First-principles data

Task: estimate the r²SCAN result for Ta2NbMoTe8 (space group Pm).
Answer: hyperbolic bandwidth 0.00 eV, chroma C* 3, L* value 68, red–green coordinate a* 3, b* (yellowness/blueness) -1 and lowest plasma energy Ep over electric-field directions 1.46 eV

Q: What does r²SCAN give for tetragonal Mn₂Ga₅ (space group P4/mbm, #127)?
A: The hyperbolic bandwidth is 0.00 eV, the chroma C* is 7, the L* value is 80, the red–green coordinate a* is 0.00, the b* (yellowness/blueness) is 7 and the lowest plasma energy Ep over electric-field directions is 3.33 eV.

Task: estimate the r²SCAN result for monoclinic HfNb₅C₅ (space group C2/m, #12).
Answer: hyperbolic bandwidth 0.00 eV, chroma C* 6, L* value 77, red–green coordinate a* -1, b* (yellowness/blueness) 6 and lowest plasma energy Ep over electric-field directions 3.02 eV

Q: What does r²SCAN give for hexagonal Zr₂Fe₃Ge (space group P6₃/mmc, #194)?
A: The hyperbolic bandwidth is 0.00 eV, the chroma C* is 4, the L* value is 80, the red–green coordinate a* is 2, the b* (yellowness/blueness) is 3 and the lowest plasma energy Ep over electric-field directions is 2.41 eV.

Q: What does r²SCAN give for tetragonal Th₂Rh₂Cd (space group P4/mbm, #127)?
A: The hyperbolic bandwidth is 0.00 eV, the chroma C* is 3, the L* value is 79, the red–green coordinate a* is 3, the b* (yellowness/blueness) is 1 and the lowest plasma energy Ep over electric-field directions is 3.53 eV.

Q: What does r²SCAN give for hexagonal Hf₉Cr₄Fe (space group P6₃/mmc, #194)?
A: The hyperbolic bandwidth is 0.00 eV, the chroma C* is 4, the L* value is 79, the red–green coordinate a* is 0.00, the b* (yellowness/blueness) is 4 and the lowest plasma energy Ep over electric-field directions is 1.44 eV.

Task: estimate the r²SCAN result for PrGeSi (space group I41md).
Answer: hyperbolic bandwidth 0.00 eV, chroma C* 6, L* value 83, red–green coordinate a* 0.00, b* (yellowness/blueness) 6 and lowest plasma energy Ep over electric-field directions 5.24 eV

Q: What does r2SCAN+rVV10 give for orthorhombic HfSe₅ (space group Cmcm, #63)?
A: The hyperbolic bandwidth is 0.00 eV, the chroma C* is 7, the L* value is 74, the red–green coordinate a* is 0.00, the b* (yellowness/blueness) is 7 and the solar absorptance of a flat surface is 57 %.

Task: estimate the r2SCAN+rVV10 result for hexagonal Th₅Sn₄ (space group P6₃/mcm, #193).
Answer: hyperbolic bandwidth 0.00 eV, chroma C* 3, L* value 80, red–green coordinate a* -2, b* (yellowness/blueness) 2 and lowest plasma energy Ep over electric-field directions 1.99 eV

Q: What does r²SCAN give for orthorhombic FeNi₂B (space group Pnma, #62)?
A: The hyperbolic bandwidth is 0.00 eV, the chroma C* is 4, the L* value is 81, the red–green coordinate a* is -1, the b* (yellowness/blueness) is 4 and the lowest plasma energy Ep over electric-field directions is 2.49 eV.

Task: estimate the r²SCAN result for rhombohedral Ca₂Ni₇ (space group R3̄m, #166).
Answer: hyperbolic bandwidth 0.00 eV, chroma C* 5, L* value 81.4, red–green coordinate a* 0.00, b* (yellowness/blueness) 5 and lowest plasma energy Ep over electric-field directions 2.37 eV

Q: What does r²SCAN give for hexagonal Y₅Sb₃ (space group P6₃/mcm, #193)?
A: The hyperbolic bandwidth is 0.00 eV, the chroma C* is 4, the L* value is 67, the red–green coordinate a* is 4, the b* (yellowness/blueness) is 0.0 and the lowest plasma energy Ep over electric-field directions is 2.10 eV.